Calculated properties

Lu2PdAl6 (No. 164) by PBEsol -> V/N 18.0 Å³ per atom
ordered Si0.5Ge0.25Sn0.25 (No. 160), at p = 4 GPa by GFN1-xTB (tight binding) -> V/N 23.4 Å³ per atom